HSE run on orthorhombic MoRu5 [Amm2], W_Mo, sublattice concentration 1/6 finished: substitution energy E_sub = -0.01 eV
r2SCAN+SOC run on YAlN2 [P-4m2], Sn substituting for Al, 1 in 8 (remark: doubtful: it includes the strain energy of another functional's geometry) finished: substitution energy E_sub = 3.45 eV
HSE run on monoclinic Y2ZnSn(010) surface [P21/m], 8.4 Å thick layer (remark: doubtful: it includes the strain energy of another functional's geometry) finished: E_surf = 1.13 J m-2
r2SCAN+D3(BJ) run on tetragonal NbPt5Pd2 [I4/mmm], Mo_Nb, sublattice concentration 1/5 finished: mean density of states in a window of roughly ±0.4 eV centred on EF = 0.881 states/eV per atom
r2SCAN+rVV10 run on tetragonal SrCo2GeP [I4mm] finished: mean density of states in a window of roughly ±0.2 eV centred on EF = 0.462 states/eV per atom
r²SCAN run on delta′-Ti2N [I41/amd], Rh_Ti, sublattice concentration 1/20 finished: substitution energy E_sub = 2.20 eV
HSE run on Zr4AgZn [P4/mmm] finished: mean density of states in a window of roughly ±0.2 eV centred on EF = 0.574 states/eV per atom
r2SCAN+SOC run on Li2SrAg2P2 [R-3m], Si substituting for P, 1 in 8 finished: substitution energy E_sub = 1.49 eV